DFT results

DFT-LDA gives Sc₂N (space group R3̄m, #166) (remark: doubtful: it includes the strain energy of another functional's geometry) an E_form of -1.53 eV atom⁻¹.
TM gives AlGaInSc (space group Pmmm, #47) an average DOS within approximately ±0.2 eV of the Fermi level of 0.415 states/eV per atom.
PET-OMAD-S (machine-learned potential) gives In₇N₃As₃Sb (space group Imm2, #44) (remark: without LO-TO splitting) a highest optical phonon frequency at Γ of 478 1/cm.
GGA-PBEsol gives Pd₃Nb₃Ti₃ZrHf₂ (space group Cmm2, #35) an average DOS within approximately ±0.4 eV of the Fermi level of 0.945 states/eV per atom, a modulus of rigidity (Hill average) of 54.25 GPa, a VRH Young's modulus of 145.5 GPa, a highest Γ-point phonon frequency of the simulation cell of 253.0 1/cm, a mixing energy relative to HfTiNbPd and ZrTiNbPd in the P4mm structure of 0.177 meV/atom and a νH of 0.341.
DFT-LDA predicts that Ga₃Ca₄LiN₆ (space group Im3̄m, #229) has a hole effective mass (harmonic mean over directions) of 0.703 m₀, a modulus of rigidity (Hill average) of 37.86 GPa, a VRH Young's modulus of 97.49 GPa, an elastic stiffness c11 of 142.8 GPa and an elastic stiffness c12 of 43.18 GPa.
PET-MAD-S 1.6 (machine-learned potential) gives La₃SbBiAs (space group C2/c, #15) (remark: without LO-TO splitting) a highest optical phonon frequency at Γ of 138 1/cm.
GGA-PBEsol predicts that K2I3Br (space group C2/m) has a mean nearest-neighbour (NN) separation for bromine of 2.727 Å and a mean nearest-neighbour (NN) separation for iodine of 3.015 Å.
r2SCAN meta-GGA predicts that SrBaKRbBr₆ (space group R3, #146) has a low-frequency dielectric constant of 5.6.
GGA-PBEsol predicts that LaGaSeS (space group Pm) has an electron band mass of 0.46 m₀.
GGA-PBEsol gives In4S4TeSe (space group Imm2) a volume per atom of 30.8 Å³ per atom.
rVV10 predicts that In₂Ir₂B (space group Immm, #71) (remark: doubtful: it includes the strain energy of another functional's geometry) has an E_form of -0.13 eV atom⁻¹.
vdW-DF predicts that La₂Ba₂O₂S₃ (space group C2/m, #12) has a volume per atom of 27.6 Å³ per atom.
r2SCAN meta-GGA predicts that LaCoPoO6 (space group P312) (+4.5% biaxial strain in the (0001) plane) has a lowest zone-center optical phonon frequency (negative if imaginary) of 107.6 1/cm.
r2SCAN meta-GGA gives BaTiF₆ (barium fluorotitanate) (space group R3̄m, #166) an E_form of -3.98 eV atom⁻¹.
r2SCAN meta-GGA predicts that Zr₄B₂SbS (space group P6̄m2, #187) has an average DOS within approximately ±0.2 eV of the Fermi level of 0.402 states/eV per atom.
PET-OMAD-S+D3(BJ) (machine-learned potential) gives TiBaAsPS₈ (space group P3, #143) a ΘD (elastic) of 342.9 K.
r2SCAN meta-GGA gives RhLaCa₂Sr (space group P4/mmm, #123) (on the lattice of SrCa2LaNi) a ρλ along the c-axis of 20.92 10⁻¹⁶ Ω m².
DFT-LDA gives NaBO2 (space group I-42d) an E_form of -2.62 eV atom⁻¹. In the lab, NaBO2 (R-3c) shows a formation enthalpy of -977 kJ/mol (298 K).
optPBE-vdW gives CdPb₂O₂I₂ (space group C2/m, #12) an E_form of -1.19 eV atom⁻¹.
revTPSS predicts that NiRuW₂ (space group Pmm2, #25) (remark: doubtful: it includes the strain energy of another functional's geometry) has an E_form of 0.07 eV atom⁻¹.
r²SCAN+SOC gives LiBa4B3N6 (space group Im-3m) a computed band-gap energy of 2.55 eV.
BEEF-vdW gives hexagonal cadmium(II) selenide (+2% uniaxial strain along [1-100], other dimensions held) a ΔE vs. the undeformed cell of 1.727 meV/atom and a uniaxial stress (tension positive) of 1.176 GPa.
r2SCAN meta-GGA predicts that AlHfC₂ (space group P4/mmm, #123) (+1.2% uniaxial strain along [001]) has an average transverse strain of -0.263 %.
r2SCAN meta-GGA gives Sr2CdO3 (space group Immm) (on the lattice of Ca2CdO3) an average nearest-neighbor distance ⟨dNN⟩ of 2.339 Å and an average Sr-site bond length (6 nearest neighbors) of 2.406 Å.
r2SCAN meta-GGA gives rutile germanium oxide (space group P4₂/mnm, #136) (+1.6% uniaxial strain along [110]) a cell length a of 4.454 Å, a cell length c of 2.863 Å, a crystal density of 6.120 g cm⁻³, an average nearest-neighbor distance ⟨dNN⟩ of 1.880 Å, a minimum first-shell distance around Ge of 1.875 Å and a longest center-to-vertex distance in the Ge coordination polyhedron of 1.945 Å. Measurements on unstrained GeO2 (tetragonal, P42/mnm) find a = 4.396, c = 2.863 Å and a density of 6.239 g/cm³ (298 K).
GGA-PBEsol gives GeSi₉ (space group Imm2, #44) a longitudinal acoustic velocity (polycrystalline average) of 8.050 km/s, a vt (polycrystal) of 4.782 km/s and a ΘD (elastic) of 577.9 K.
GGA-PBEsol gives A-type lanthanum(III) oxide an elastic stiffness c33 of 133.8 GPa, an elastic stiffness c44 of 64.57 GPa, a νH of 0.342, a longitudinal acoustic velocity (polycrystalline average) of 5.192 km/s, a vt (polycrystal) of 2.547 km/s and a ΘD (elastic) of 337.9 K. When it is measured, the Debye temperature is 433 K.
HSE06 hybrid DFT predicts that SnRh₂Y (space group I4/mmm, #139) has an average DOS within approximately ±0.2 eV of the Fermi level of 0.257 states/eV per atom and an average vF of 7.715 10⁵ m/s.
PET-MAD-S 1.6 (machine-learned potential) predicts that InLaAgSr (space group P4mm, #99) has a volume per atom of 30.4 Å³ per atom.
r2SCAN meta-GGA predicts that Zn₅CdS₄Te₂ (space group Cm, #8) (remark: doubtful) has a hole effective mass (harmonic mean over directions) of 0.419 m₀.
DFT-LDA predicts that SrMgCo2Si2 (space group P-3m1) has a magnetic moment per atom of 0.00 μB per atom.
SCAN+rVV10 gives SnNiPtLa (space group R3m, #160) an E_form of -0.81 eV atom⁻¹.